Simulation summary

* NaLi7Cu4Pb2Sn2 in P-42m: r2SCAN meta-GGA crystallographic density Dx 6.18 g/cm³, formation energy with respect to competing phases 55 meV atom⁻¹, cohesive energy Ec 2.74 eV atom⁻¹, DOS(EF) 0.27 per eV per atom